compound	space group	case	functional	remark	result
Ti7GaN2	#225	-	MS0	doubtful: the average over energy may be far from the value at the Fermi level itself, and can even change the other way	density of states within about 0.4 eV of the Fermi level 0.823 states/eV per atom
Sr3TiFe2O9	P-3m1	neutral O vacancy (next to 1 Fe and 1 Ti), 45-atom cell, from the pure elements	r²SCAN+rVV10	doubtful: it includes the strain energy of another functional's geometry	defect formation energy 1.95 eV